[r2SCAN] PtAg4Zn5 [P4/mmm]: real relative permittivity (n² − k²) at 633 nm = -13, imaginary dielectric function ε2(633 nm) = 9.4
[r2SCAN+rVV10] RbPbPaS4 [Imma]: cell volume per atom = 30.2 Å3/atom
[r2SCAN] Ca2AlTiO6 [P2_1/c]: shortest Al–O distance = 1.88 angstrom, shortest Ti–O distance = 1.94 angstrom, shortest Ca–O distance = 2.41 angstrom
[r2SCAN] La3Sc2S7 [C2/m]: electronic DOS at the Fermi energy = 0.14 per eV per atom
[r2SCAN] YPdF7 [P21/c]: E_f = -2.79 eV atom⁻¹
[HSE06] TlPuGeS3 [P2_1/m]: calculated band gap = 1.48 eV
[r2SCAN] Zr2Cu5Al [Pbam]: electronic DOS at the Fermi energy = 0.50 per eV per atom
[r2SCAN] Ni3InGa2 [P6/mmm]: mean Bader effective charge QB of Ni = -0.37 e, mean Bader effective charge QB of In = 0.54 e, mean Bader effective charge QB of Ga = 0.28 e
[r2SCAN+rVV10] Cs3Eu2Cl7 [I4/mmm]: shortest Eu–Cl distance = 2.78 angstrom, shortest Cs–Cl distance = 3.37 angstrom
[r2SCAN+U] PbTiF5 [C2/c]: effective electron mass in the c direction = 13 m_0
[r2SCAN] LaCu4Au8 [I4/mmm]: mean Bader effective charge QB of La = 1.78 e, mean Bader effective charge QB of Cu = 0.29 e, mean Bader effective charge QB of Au = -0.37 e
[r2SCAN] TbPtAl [Pnma]: main component Vzz of the EFG tensor at Al = -1.14 ×10²¹ V/m², asymmetry parameter of the electric field gradient at Al = 0.56, Al NQCC (absolute value) = 4.04 MHz, Al NQR frequency ν_NQR (highest line) = 1.15 MHz